- Ti2Cu2Zn (I4/mmm): DFT (r2SCAN) ρλ product along the least favorable axis 14.7 ×10⁻¹⁶ Ω m²
- Sc3Bi2 (P4/m): r2SCAN+rVV10 ρλ product along the least favorable axis 61.9 ×10⁻¹⁶ Ω m², current spin polarisation P 9 %